- GdThPd2 [Amm2], 155Gd Mössbauer spectrum: r²SCAN isomer shift against a source in SmPd3 (Gd) 0.13 mm/s, quadrupole coupling (Gd) -1.70 mm/s, field gradient Vzz (Gd) -3.85 ×10²¹ V/m², field gradient's asymmetry (Gd) 0.07
- NaGdTeS [R3m, #160], Gd-155 Moessbauer spectrometry: r2SCAN+rVV10 isomer shift against a source in SmPd3 (Gd) 0.53 mm/s, quadrupole coupling (Gd) 1.40 mm/s, field gradient Vzz (Gd) 3.17 ×10²¹ V/m², field gradient's asymmetry (Gd) 0.01
- CaGdAl3O7 [P21], 155Gd Mössbauer spectrum: r²SCAN isomer shift against a source in SmPd3 (Gd) 0.58 mm/s, quadrupole coupling (Gd) -8.79 mm/s, field gradient Vzz (Gd) -20.0 ×10²¹ V/m², field gradient's asymmetry (Gd) 0.25
- NaGdP2S6 [P-1, #2], Gd-155 Moessbauer spectrometry: r²SCAN isomer shift against a source in SmPd3 (Gd) 0.60 mm/s, quadrupole coupling (Gd) -3.20 mm/s, field gradient Vzz (Gd) -7.27 ×10²¹ V/m², field gradient's asymmetry (Gd) 0.88
- RbGd2AgS4 [Cmcm, #63], Gd-155 Moessbauer spectrometry: r2SCAN+rVV10 isomer shift against a source in SmPd3 (Gd) 0.56 mm/s, quadrupole coupling (Gd) 1.82 mm/s, field gradient Vzz (Gd) 4.13 ×10²¹ V/m², field gradient's asymmetry (Gd) 0.01
- Eu3Gd(PO4)4 [Cm, #8], Gd-155 Moessbauer spectrometry: r²SCAN isomer shift against a source in SmPd3 (Gd) 0.60 mm/s, quadrupole coupling (Gd) -3.78 mm/s, field gradient Vzz (Gd) -8.59 ×10²¹ V/m², field gradient's asymmetry (Gd) 0.02
- GdRu2SiC [Cmcm], 155Gd Mössbauer spectrum: r²SCAN isomer shift against a source in SmPd3 (Gd) 0.55 mm/s, quadrupole coupling (Gd) -1.25 mm/s, field gradient Vzz (Gd) -2.85 ×10²¹ V/m², field gradient's asymmetry (Gd) 0.22
- Gd2B3C2 [Cmmm, #65], Gd-155 Moessbauer spectrometry: r²SCAN isomer shift against a source in SmPd3 (Gd) 0.55 mm/s, quadrupole coupling (Gd) 6.63 mm/s, field gradient Vzz (Gd) 15.1 ×10²¹ V/m², field gradient's asymmetry (Gd) 0.51